Simulation summary

HfAl₂C₂ (hafnium aluminum carbide) (#156) by PET-OMat-S (machine-learned potential) -> volume 13.2 Å³ per atom
intermetallic YNiAu₄ (#216) by LDA -> volume 18.0 Å³ per atom